First-principles data

an O vacancy holding one H in amorphous Ga-Zn oxide (Ga:Zn = 2:1), Fermi level at the conduction band minimum, against ½O2 and ½H2 by DD-PBE0 (remark: a learned potential made the glass; not checked against measurements; some of its traps are shallow in r2SCAN, and may ionise in a larger cell) -> site-to-site variation (standard deviation) of ΔH_f for the defect with charge -1 0.48 eV
α-quartz SiO2(0001) with 9.7 geminal silanols per nm², etch step (*O)SiF3 + H2S(g) → *OH + SiF3(SH)(g) (H2S breaking the last Si-O back bond; once the site has reacted with 1 HF), 1.44 nm² cell by HSE06-D3(BJ)//r²SCAN+rVV10 (remark: r2SCAN+rVV10 missed its lab check on barriers) -> activation energy E_a with respect to the adsorbed reactant state 1.94 eV, transition state energy E_TS referenced to the free reactants 1.49 eV, transition-state energy relative to the adsorbed products 1.29 eV
amorphous In-Ga-Zn-O (In:Ga:Zn = 1:3:2), Ga atom (bonded to 4 O; 2.39 Å from the defect) at interstitial H (charge +1; as a hydroxyl; nearest metals Ga at 2.4 Å, Zn at 2.5 Å, Zn at 2.8 Å, Zn at 2.9 Å and Zn at 2.9 Å) by LAK on r²SCAN geometries (remark: such values missed their lab check; a learned potential made the glass) -> gallium-71 quadrupolar coupling C_Q 8.9 MHz
reaction Ti(N(CH3)2)* → Ti* + N(CH3)2* on Si-terminated C54-TiSi2(111) by rev-vdW-DF2 (remark: this method puts whole depositions too far uphill) -> reaction energy with each species adsorbed separately 0.46 eV
gas-phase reaction Nb(O)Et3 → Nb(O)HEt2 + C2H4 by ωB97M(2)//PBE0-D3(BJ) (remark: not checked against measurements) -> enthalpy change of the reaction at 298 K 108.6 kJ/mol
decomposition of adsorbed Al(CH3)2 to adsorbed Al(CH3) and adsorbed CH3 on the Ru(10-15) surface by harmonic transition-state theory on rev-vdW-DF2 (remark: this method missed its lab check on barriers) -> lg(k_fwd/s⁻¹) at 200 °C 12.6, lg(k_fwd/s⁻¹) at 300 °C 12.6, lg(k_fwd/s⁻¹) at 400 °C 12.7, log10 k_b (s⁻¹ per site, unit coverages) at 300 °C 7.4
W5Si3 in I4/mcm, W_i by PBEsol + transition-state theory with r²SCAN vibrations (remark: the same calculation in r2SCAN missed its lab check on diffusion in compounds; its lowest form is W on Si's site plus Si interstitial; a lower path may exist) -> log10(D_defect,c / cm² s⁻¹) at 300 °C -22.6
amorphous In-Ga-Zn-O (In:Ga:Zn = 10:1:1), In atom (with a share of the trapped electrons; neighbours O at 2.18, 2.22, 2.24, 2.30 and 2.63 Å; nearest metal In at 3.15 Å; 1.86 Å from the defect) at an O vacancy (charge 0; the missing O was bonded to 2 In and 1 Zn; nearest metals In at 1.7 Å, In at 1.9 Å, Zn at 2.1 Å, In at 3.4 Å and In at 3.5 Å) by r2SCAN meta-GGA (remark: a learned potential made the glass; it may ionize in a larger cell) -> defect-induced increase in the s-electron population of the atom's sphere 0.05
conversion of Al(CH3CH(CH2)CH3)2 and RuCl4 into Al(CH3CH(CH2)CH3)2Cl and RuCl3 (all adsorbed) on the aluminum-terminated (100) face of RuAl by harmonic transition-state theory on rev-vdW-DF2 (remark: this method missed its lab check on barriers; a bond is so stretched that an adsorbate may be little more than its pieces; the barrier may be too low, as DFT didn't follow the whole path) -> log10 k_b (s⁻¹ per site, unit coverages) at 300 °C 3.9
H2 adsorbed on β-Si3N4(0001) with 6.0 OH and 6.0 NH per nm², coverage 0.67 per nm², intact by r²SCAN+rVV10 (remark: the surface is metastable, as it has a lower form) -> shortest nonbonded H···O distance between adsorbate H and surface O 2.65 Å, maximum adsorption-induced H–H bond length change 0.003 Å
amorphous Ga-Zn oxide (Ga:Zn = 1:1), Zn atom (bonded to 5 O; 2.65 Å from the defect) at an O vacancy holding one H (charge -1; as H on metal; the missing O was bonded to 1 Ga and 3 Zn; nearest metals Ga at 1.5 Å, Zn at 1.7 Å, Zn at 1.8 Å, Zn at 2.0 Å and Ga at 3.3 Å) by HSE06 on r²SCAN geometries (remark: such values missed their lab check; a learned potential made the glass; metals trap two of the electrons, and in HSE06 such forms are almost never as stable as charge +1) -> nuclear quadrupole coupling constant C_Q of ⁶⁷Zn 15.2 MHz
gas-phase reaction AlBr2Cl → AlBr2 + Cl by a collision-limit estimate on ωB97M-V//PBE0-D3(BJ) with Lindemann falloff (remark: not checked against measurements) -> upper bound on the rate constant as log10(k/s⁻¹), 300 °C, 100 Pa N2 -29.7